Calculated properties

NbSiSb (P4/nmm)
functional: HSE06
remark: without LO-TO splitting
highest zone-center phonon frequency: 390 cm-1

D022 TaPd3, +3.6% [100] uniaxial strain, lateral dimensions fixed
functional: EAM (force field)
remark: without LO-TO splitting
highest zone-center phonon frequency: 170 cm-1